LiYbSe2 in R-3m, constrained to the LiYbS2 lattice by PBEsol => bulk elastic modulus 85 GPa
HfTi2PdNi3P4 in Pm by HSE06 => mean density of states in a window of roughly ±0.4 eV centred on EF 0.170 states/eV per atom
Hf2ZrO in Cc, +0.5% biaxial strain in the (001) plane by HSE06 => cell volume per atom 17.6 Å3/atom
D022 TaPd3 in I4/mmm, +1% biaxial strain in the (110) plane by EAM (force field) => energy relative to the unstrained structure 3.191 meV atom⁻¹, average in-plane stress (tensile positive) 3.197 GPa
Sc4SnSe3 in Cmmm by WC => mean density of states in a window of roughly ±0.2 eV centred on EF 0.478 states/eV per atom
Ti2CoPd2Si4 in P-3m1, +0.8% strain applied along the [11-20] axis by r²SCAN => average Poisson strain -0.286 %
Co4Pd5 in I4/mmm by SOGGA => computed bandgap energy 0.00 eV
HfNb3Mo3Al in R3 by PBEsol (remark: doubtful: the average over energy may be far from the value at the Fermi level itself, and can even change the other way) => mean density of states in a window of roughly ±0.2 eV centred on EF 0.666 states/eV per atom
Ba2PtCu in R3m, (0001) in-plane biaxial strain of -1.5% by r²SCAN => lattice parameter a 4.430 Å, c lattice constant 25.52 Å, density ρ 6.127 g/cm3, average distance from each atom to its closest neighbor 2.916 Å, minimum first-shell distance around Pt 2.557 Å, longest center-to-vertex distance in the Pt coordination polyhedron 2.557 Å
NaGaGeSe4 in I-4 by GAM => electron effective mass m* 0.29 mₑ
Y4Ir7Ge6 in Im-3m by PBEsol => Hill-averaged Poisson ratio 0.247, longitudinal sound velocity vl (polycrystalline) 5.060 km s⁻¹, aggregate shear-wave velocity VS 2.931 km s⁻¹, Debye temperature from elastic constants 377.8 K
Al2B4SbPAs4 in Cm by HSE06 => E_form -0.06 eV atom⁻¹